B3LYP-D4/C-PCM with 12 explicit outer waters predicts that aqueous [TiO(CH4N2O)(OH)2(H2O)2] (octahedral, singlet, ligand bound by 1 carbonyl O; ligand, in any protonation state: urea) has a mean bond length from Ti to the ligand's carbonyl O of 2.140 Å, a mean distance from titanium to its oxo oxygen atoms of 1.678 Å, an average Ti–O distance to the hydroxo ligands of 1.908 Å, an average Ti–OH₂ bond length of 2.383 Å, a number of hydrogen bonds donated to outer-sphere water molecules of 7 and a number of H-bonds accepted by the solute from the outer waters of 6.